Simulation summary

## α-cristobalite SiO2(101) surface with 4.9 single silanol groups per nm², band of the Si-O stretch of O bonded to Ir and Si (one mode per cell) at the reacting site after the step O-H* + Ir(MeCp)(chd) → O-Ir(chd)* + MeCpH (chd = 1,3-cyclohexadiene), simulation cell of 1.6 nm²
rev-vdW-DF2 results
remark: the product may have lower forms
mean bond length ⟨r⟩ of the stretching bonds: 1.634 Å